CuAu-ordered InGaP2 (P-4m2) was studied in GGA-PBE, where its energy of mixing from InP and GaP in the F-43m structure equals 20.50 meV/atom.